First-principles data

When BiCd2Mn2InTe4 (Imm2) is calculated with r2SCAN+rVV10, the gain of a spin spiral over the lowest collinear order is 4.1 meV per magnetic atom, the twist of the spin spiral is 228 ° per nm, the period of the spin spiral is 16 Å and the angle from collinear of the spiral's nearest spins that turn is 52 °.

When Mg13Cd3Zn2Ni3O21 (Cm) is calculated with r2SCAN+U, the gain of a spin spiral over the lowest collinear order is 0.9 meV per magnetic atom, the twist of the spin spiral is 268 ° per nm, the period of the spin spiral is 13 Å and the angle from collinear of the spiral's nearest spins that turn is 87 °.

When Cu3(SeO3)2F2 (C2/m) is calculated with r2SCAN+U+rVV10, the gain of a spin spiral over the lowest collinear order is 0.0 meV per magnetic atom, the share of a twist's cost that competing couplings take away is 45 %, the angle from collinear of the spiral's nearest spins that turn is 0.00 ° and the twist of the spin spiral is 0 ° per nm.

When FeMoF6 (R-3) is calculated with r2SCAN+U, the gain of a spin spiral over the lowest collinear order is 0.0 meV per magnetic atom, the share of a twist's cost that competing couplings take away is 15 %, the angle from collinear of the spiral's nearest spins that turn is 0.00 ° and the twist of the spin spiral is 0 ° per nm.

We ran r2SCAN on Mn3Ir13 (R-3m) and found that its gain of a spin spiral over the lowest collinear order is 0.0 meV per magnetic atom, its twist of the spin spiral is 0 ° per nm and its angle from collinear of the spiral's nearest spins that turn is 0.00 °.

We ran r2SCAN on Mn2Sc2O7 (Fd-3m) and found that its gain of a spin spiral over the lowest collinear order is 0.2 meV per magnetic atom.

We ran r2SCAN+U on YWO4 (Cmmm) and found that its gain of a spin spiral over the lowest collinear order is 0.2 meV per magnetic atom.

We ran r2SCAN on DyMo4Fe8 (I4/mmm) and found that its gain of a spin spiral over the lowest collinear order is 0.0 meV per magnetic atom, its twist of the spin spiral is 0 ° per nm and its angle from collinear of the spiral's nearest spins that turn is 0.00 °.

When Sr3LaMo3O12 (P-1) is calculated with r2SCAN+U, the gain of a spin spiral over the lowest collinear order is 1.9 meV per magnetic atom, the twist of the spin spiral is 189 ° per nm, the period of the spin spiral is 19 Å and the angle from collinear of the spiral's nearest spins that turn is 73 °.

When MnFeVO5 (Pnma) is calculated with r2SCAN+U, the gain of a spin spiral over the lowest collinear order is 0.0 meV per magnetic atom, the twist of the spin spiral is 0 ° per nm, the angle from collinear of the spiral's nearest spins that turn is 0.00 ° and the share of a twist's cost that competing couplings take away is 75 %.

When Ni3V2O8 (Cmce) is calculated with r2SCAN+U, the gain of a spin spiral over the lowest collinear order is 0.0 meV per magnetic atom, the angle from collinear of the spiral's nearest spins that turn is 0.00 ° and the twist of the spin spiral is 0 ° per nm.

We ran r2SCAN on FeCo4Al3 (P4/mmm) and found that its gain of a spin spiral over the lowest collinear order is 0.0 meV per magnetic atom, its angle from collinear of the spiral's nearest spins that turn is 0.00 ° and its twist of the spin spiral is 0 ° per nm.

When MnAl6 (Cmcm) is calculated with r2SCAN, the gain of a spin spiral over the lowest collinear order is 0.0 meV per magnetic atom, the share of a twist's cost that competing couplings take away is 20 %, the angle from collinear of the spiral's nearest spins that turn is 0.00 ° and the twist of the spin spiral is 0 ° per nm.

We ran r2SCAN+U on CuFeSc2O5 (P63/mmc) and found that its gain of a spin spiral over the lowest collinear order is 15.9 meV per magnetic atom, its period of the spin spiral is 5 Å, its angle from collinear of the spiral's nearest spins that turn is 60 ° and its twist of the spin spiral is 733 ° per nm.

We ran r2SCAN on Ca2Mg3CdNiS7 (R-3m) and found that its gain of a spin spiral over the lowest collinear order is 0.0 meV per magnetic atom, its angle from collinear of the spiral's nearest spins that turn is 0.00 ° and its twist of the spin spiral is 0 ° per nm.

When Y2CuO4 (Cmce) is calculated with r2SCAN+U, the gain of a spin spiral over the lowest collinear order is 0.0 meV per magnetic atom, the angle from collinear of the spiral's nearest spins that turn is 0.00 ° and the twist of the spin spiral is 0 ° per nm.

We ran r2SCAN on MnCoGe (P4/nmm) and found that its gain of a spin spiral over the lowest collinear order is 0.0 meV per magnetic atom, its twist of the spin spiral is 0 ° per nm and its angle from collinear of the spiral's nearest spins that turn is 0.00 °.

We ran r2SCAN+rVV10 on Ta7S12 (C2/m) and found that its gain of a spin spiral over the lowest collinear order is 0.0 meV per magnetic atom, its angle from collinear of the spiral's nearest spins that turn is 0.00 ° and its twist of the spin spiral is 0 ° per nm.

When MnGa2 (P4/mmm) is calculated with r2SCAN, the gain of a spin spiral over the lowest collinear order is 0.0 meV per magnetic atom, the twist of the spin spiral is 0 ° per nm and the angle from collinear of the spiral's nearest spins that turn is 0.00 °.

When ZnFeIn2Ga2O7N (P3m1) is calculated with r2SCAN+U, the gain of a spin spiral over the lowest collinear order is 12.7 meV per magnetic atom and the twist of the spin spiral is 725 ° per nm.

We ran r2SCAN+U on Cd2NiO3 (P-3m1) and found that its gain of a spin spiral over the lowest collinear order is 0.6 meV per magnetic atom, its twist of the spin spiral is 288 ° per nm, its period of the spin spiral is 13 Å and its angle from collinear of the spiral's nearest spins that turn is 88 °.

We ran r2SCAN on Mn6CoIr2 (C2/m) and found that its gain of a spin spiral over the lowest collinear order is 0.0 meV per magnetic atom, its twist of the spin spiral is 0 ° per nm, its angle from collinear of the spiral's nearest spins that turn is 0.00 ° and its share of a twist's cost that competing couplings take away is 0.00 %.

When WCo2Pt (Fm-3m) is calculated with r2SCAN, the gain of a spin spiral over the lowest collinear order is 0.0 meV per magnetic atom, the twist of the spin spiral is 0 ° per nm, the angle from collinear of the spiral's nearest spins that turn is 0.00 ° and the share of a twist's cost that competing couplings take away is 10 %.

We ran r2SCAN on Fe2Si (P-3m1) and found that its gain of a spin spiral over the lowest collinear order is 0.0 meV per magnetic atom, its share of a twist's cost that competing couplings take away is 5 %, its angle from collinear of the spiral's nearest spins that turn is 0.00 ° and its twist of the spin spiral is 0 ° per nm.